Crystal & Space group & Method & Result \\
\hline
trigonal NbSi₅C₆ & P3m1 & DFT (PBEsol) & formation energy per atom -0.1 eV atom⁻¹ \\
tetragonal Mg₄SnSb & P4/mmm & DFT-LDA & computed band-gap energy 0.0 eV \\